First-principles data

Within GGA-PBEsol, magnesium atoms randomly occupying aluminum lattice sites in NiAl [Pm-3m] (Al-site fraction 24%, overall site fraction 11.8/100) is found to have a density of states at the Fermi level of 0.47 states/(eV atom).